Benchmark for Ca(ClO4)2·4H2O (P-1)

Formation energy
- calculated, r2SCAN+D3: -0.923 eV/atom
- calculated, r2SCAN+rVV10: -0.936 eV/atom
- expt.: -465.8 kcal/mol for Ca(ClO4)2(H2O)4, or -0.8782 eV/atom (formation enthalpy, 298 K)
- expt.: -1949 kJ/mol for Ca(ClO4)2(H2O)4, or -0.8783 eV/atom (formation enthalpy)

Density
- calculated, r2SCAN+rVV10: 2.23 g/cm³
- calculated, r2SCAN+D3: 2.18 g/cm³
- expt.: 2.1 g/cm³